Compound, Symmetry, Case, Method, Remark, Result
polar orthorhombic (Pca21) Hf₀.₇₅Zr₀.₂₅O₂ with Ca on 3.12% of the cation sites and compensating vacancies on 1.56% of the O sites, -, "stress-free, one quasi-random Hf23Zr8CaO63 cell, uniform polarization reversal through the tetragonal structure", HSE06 on r2SCAN+rVV10 geometries, -, calculated Eg (at the transition state) 5.53 eV
α-Al₂O₃, "R3̄c, no. 167", "substitutional Os on the Al site, charge +3, spin 1, about C1 symmetry, nucleus: O with 1 Os at 1.90 Å and 3 Al at 1.91 to 2.10 Å, 1.9 Å from the atom with the most spin", HSE, -, isotropic ¹⁷O HFCC -7.19 MHz; ¹⁷O anisotropic HFCC A_aniso (A∥ = A_iso + 2A_aniso) 8.30 MHz; ¹⁷O quadrupolar coupling constant CQ -3.80 MHz; EFG asymmetry parameter η 0.43; Voronoi spin population of the atom 0.189 electrons; PAW-sphere s spin population of the atom 0.003 electrons
"aqueous Si(SiH₃)₃–Cl + H2O reaction (Si–Cl cleavage, cluster model of Si following a halogen etch)", -, "2 further explicit waters, in pure water, associative path", ωB97M-V/C-PCM//B3LYP-D4, "this method missed its lab check; no saddle was found, so a constrained structure stands in for it", free energy of the Si–O bond-forming transition state TS1 relative to the isolated reactants at 25 °C 29.0 kJ/mol
amorphous SiOCN containing 11 atomic percent hydrogen (modeled as Si₄₀O₄₀N₁₈C₁₀H₁₄), -, "reaction Si-O + H2S → Si-SH + H-O of one molecule with one Si-O bond, at one 1.62 Å bond picked as typical, with the attacked Si bonded to 3 O and 1 N, and the leaving O to 2 Si at an angle of 120° to the bond", PBE0-D3(BJ) on r2SCAN+rVV10 geometries, "barely checked against measurements; the glass is a bond-switching model; probably about 0.2 eV too low, to judge by coupled cluster on molecules; the attacked bond doesn't fully break", saddle-point energy (isolated molecule + pristine glass taken as zero) 2.59 eV; ΔE‡ relative to the molecule's lowest minimum beside the bond 3.07 eV
monoclinic ZrO2, P21/c, "Cl on O's site next to Sr on Zr's site, charge -2, spin 1/2, on the O site with 3 Zr at a mean 2.09 Å, about C1 symmetry, nucleus: Zr with 7 O at 2.05 to 2.27 Å, 5.57 Å from the atom with the most spin", HSE, "hardly checked against measurements for such a metal; the orbital term is left out, and may be large; the isotropic part lacks core polarization", axial hyperfine parameter b of ⁹¹Zr (defined by A∥ = a + 2b) 0.30 MHz
Ni₃Si, "Pm3̄m, no. 221", "substitutional Ru on the Ni site, rich limits set by the pure elements or spontaneous vacancies, ignoring other compounds", PBEsol on r2SCAN geometries, not checked against measurements, dissolution energy of Ru from bulk Ru (Ni-rich) 0.99 eV; dissolution energy of Ru from bulk Ru (Si-rich) 0.28 eV
clean TiN(100), -, "surface Ti atom (bonded to 5 N, and to N of the adsorbate; 0.1 Å below the adsorbate-free surface's top heavy atom; one of 2 alike) beside the adsorbed product of the step SiH2(NEt2)2 → SiH2(NEt2)* + NEt2*, coverage 0.86 per nm²", PBEsol ΔSCF on r2SCAN+rVV10 geometries, "its lab check passed, but had no case like this; the program warned about the relaxation's electronic state; the product may have lower forms", titanium 2p3/2 core-electron binding energy shift (ΔCEBE) from the same level in the substrate 0.03 eV
P impurity at the coincidence-matched Rh(111)/bilayer-graphene heterointerface, -, "one solute atom per 0.81 nm², matched at 13:16 surface cells, rotated by 13.9°, graphene strained by -1.6% and -1.6%", rev-vdW-DF2, "not checked against measurements; an idealized interface, with no sites tried inside the graphene", "segregation energy at the most stable site, relative to a substitutional site in bulk Rh (negative = favorable segregation) -1.21 eV"
zinc-blende InP, F-43m, "C on P's site next to C on P's site, charge +2, Cs symmetry", r²SCAN, -, length of the defect's C-C bond from a single-k-point calculation in a supercell of 64 sites 1.260 Å; net integrated spin magnetization 0 Bohr magnetons
outward diffusion of C at the Si-terminated Mo3Si(110) surface, -, "1.5 C atoms/nm², from its most stable site 2.15 to 4.3 Å deep to that up to 2.15 Å deep", r2SCAN+rVV10 on rescaled rev-vdW-DF2 geometries, "not checked against measurements; not the effective barrier, as the route passes a lower minimum that would trap the atom", "transition-state energy relative to the initial state, excluding zero-point energy 0.36 eV"
amorphous Ga-Zn-O with Ga:Zn = 1:2, -, "O atom (bonded to 1 Ga and 3 Zn at 1.86 to 2.12 Å), defect-free, quenched sample 7", r²SCAN, such values missed their lab check; a learned potential made the glass, ¹⁷O QCC (C_Q) -2.75 MHz; EFG asymmetry parameter η 0.51
bare W(110) surface, -, "surface W atom (bonded to 10 W, and to C and O of the adsorbate; 0.1 Å above the adsorbate-free surface's top heavy atom; one of 6 alike) beside the adsorbed product of the step CCTBA → CO* + C11H10Co2O5* (CCTBA dissociates at its Co-C bond), coverage 0.88 per nm²", r2SCAN on r2SCAN+rVV10 geometries, the product may have lower forms, net Bader charge of the tungsten atom in the ground state 0.38 e; q_Bader(W) with the core hole (hole charge included) -0.19 e; spread of initial-state W 4f7/2 binding-energy shifts over like sites (maximum minus minimum) 0.30 eV
bare Al(111), -, "N atom (bonded to 2 C and Si, and to Al of the surface) of intact adsorbed SiMe2(NMe2)2, coverage 0.91 per nm²", r2SCAN ΔSCF on r2SCAN+rVV10 geometries, not checked against measurements, "initial-state part of the N 1s shift (relative to N bonded to 2 C and Si in gaseous SiMe2(NMe2)2, after adding the adsorbate-free surface's work function) 2.77 eV"
a shorted capacitor of wurtzite Al0.67Sc0.33N (0001) between Ti-ended TiN(111) electrodes, -, "8 cation planes thick, ordered alloy with zigzag chains of the rarer cation, rock-salt TiN strained to fit the film, abrupt single-domain model, polarized from bottom to top, with one N vacancy in the outermost layer at the top interface, one per 55 Å², neutral cell", LDA on r2SCAN+rVV10 geometries, not checked against measurements; the electrode is strained by up to 5.6%, uncorrected E_form per vacancy with μ set by N₂ at 0 K 3.33 eV
gaseous SnCl3(StBu), -, name: (tert-butanethiolato)trichlorotin, binary-encounter-Bethe (BEB) theory on G0W0 levels//ωB97X-D3(BJ), not checked against measurements, total ionization cross section at an incident electron energy of 10 eV 0.0270 Å²; total ionization cross section at an incident electron energy of 12 eV 0.560 Å²; total ionization cross section at an incident electron energy of 15 eV 3.96 Å²; total ionization cross section at an incident electron energy of 20 eV 10.9 Å²; total ionization cross section at an incident electron energy of 30 eV 20.4 Å²; total ionization cross section at an incident electron energy of 50 eV 27.6 Å²
SiGe (space group F-43m) doped with 3.7×10²⁰ cm⁻³ Mg occupying 1.56% of the Si sublattice, -, "ordered alloy, periodic array of neutral dopants, at the undoped r2SCAN lattice", r²SCAN, not checked against measurements, mean linear eigenstrain of the cell 0.125 %; (Δa/a)/N_dopant 3.40 Å^3; calculated shift in band-gap energy when only the dopants' lattice strain is included 0.006 eV
dimerized silicon (100)-(2×1) with one Si–H bond per dimer atom, -, "reaction Si-H* + MgCp2 → Si-C5H5* + MgH(C5H5) (ligand's swap with surface hydrogen), 1.18 nm² cell", HSE06-D3(BJ)//r2SCAN+rVV10, not checked against measurements, "reactant adsorption energy (negative if bound) -0.61 eV; reaction energy with reactants and products at infinite separation 1.05 eV; reaction energy ΔEr before product desorption, referenced to the separated reactants 0.69 eV; desorption energy of the gaseous byproduct 0.36 eV"
hexagonal La₂O₃(0001) hydroxylated to 10.0 OH groups per nm², -, "band of the O-H stretch of weakly hydrogen-bonded OH bonded to two La (one mode per cell) at the reacting site before the step O-H* + HfCl4 → O-HfCl3* + HCl, 1.2 nm² cell", GGA-PBEsol, "not checked against measurements; one of several forms of this termination; rough, from few k-points", total in-plane IR intensity per cell (both components added) 8.3 km/mol
"hydroxyl-covered m-HfO₂(1̄11) with terminal OH at 2.3/nm², bridging OH at 2.3/nm² and H₂O at 2.3/nm²", -, "surface Hf atom (bonded to 6 O, and to N of the adsorbate; 1.9 Å below the adsorbate-free surface's top heavy atom) beside the adsorbed product of the step O-H* + SiH(NMe2)3 → O-SiH(NMe2)2* + HNMe2, coverage 0.76 per nm²", PBEsol ΔSCF on r2SCAN+rVV10 geometries, "its lab check passed, but had no case like this; its calibration, in a metal, may not carry over; the product may have lower forms; less sure for a transition metal in a compound", "Hf 4f7/2 binding energy (referenced to the vacuum level of the adsorbate-free surface, calibrated to one measured line) 20.66 eV"
amorphous In-Ga-Zn oxide (In:Ga:Zn = 1:4:1), -, "O atom (bonded to 1 In and 2 Ga; 3.90 Å from the defect) at interstitial H (charge -1; as H on metal; nearest metals Zn at 1.6 Å, Ga at 1.8 Å, Ga at 2.4 Å, Ga at 2.8 Å and Ga at 2.9 Å)", r²SCAN, "not checked against measurements; a learned potential made the glass; usually not the lowest form at this charge; includes a lasting rearrangement of the glass; without the cell's charged background, about 0.2 eV higher per unit of positive charge; with the core hole its sign may differ", "initial-state O 1s core-level shift (CLS) from the mean O binding energy in the defect-free film -0.03 eV; O 1s BE shift (initial state only, same atom, defective minus pristine) -0.04 eV"
Si-doped polar orthorhombic Hf₀.₂₅Zr₀.₇₅O₂ (Pca2₁) with Si on 6.25% of cation sites, -, "stress-free, one quasi-random Zr23Hf7Si2O64 cell", r2SCAN+rVV10, not checked against measurements; a more distorted form of the stress-free polar phase is lower, unit-cell dimension a 5.295 Å; b-axis lattice parameter 5.021 Å; lattice constant c 5.047 Å
zinc-blende GaAs, -, "H interstitial defect adjacent to an As monovacancy, charge +2, C3v symmetry, local vibrational mode: the 2nd highest of 2, a bend or wag of H across its bond to Ga, 2-fold degenerate", r²SCAN, -, "harmonic frequency ω 522 cm⁻¹; harmonic mode frequency ω (64-site supercell, Brillouin zone sampled at one point) 534 cm⁻¹; harmonic wavenumber with deuterium substituted for the hydrogen atom of the defect 376 cm⁻¹"
"amorphous Si2N2O with 1.7 NH2, 3.4 OH and 3.4 NH per nm²", -, "etch step (*O)SiF3 + HCl(g) → *OH + SiClF3(g) (HCl breaking the last Si-O back bond; once the site has reacted with 2 HF; the site also has a dative bond to *NH2), at the Si that starts bonded to F at 1.64, F at 1.64, F at 1.67, N at 1.75 and O at 1.77 Å, whose 1.77 Å bond breaks, 1.18 nm² cell", r2SCAN+rVV10, "this method missed its lab check on barriers; a higher saddle may lie on the way; a proton is already shared or passed in the adsorbed state; includes a rearrangement after desorption; its edge-sharing tetrahedra may be unusually reactive; one patch of a glass that a learned potential made; one site of one small amorphous model; other bonds change too; the reference surface relaxed to a lower form; the surface is metastable, as it has a lower form", "overall reaction barrier, taken as the greatest climb from any state to a later one on the energy profile including desorption 2.94 eV"
Si–N bond cleavage in the silicon nitride cluster model Si(NHSiH₃)(NH₂)₂-NHSiH₃ by HF with H₃PO₄ in aqueous solution, -, "3 further explicit waters, etchant at 1 mol/L, its parts already together, associative path", ωB97M-V/SMD//B3LYP-D4, "this method missed its lab check; probably overstates the barrier, as another protonated group would leave first; ωB97M-V's Si-N barriers are far below those from measured etch rates", Gibbs energy of activation at 25 °C taken as the largest increase from the reactants or any preceding minimum 30.5 kJ/mol; log10(k_Eyring/s⁻¹) per bond at 25 °C with 1 mol/L pre-associated etchant 7.5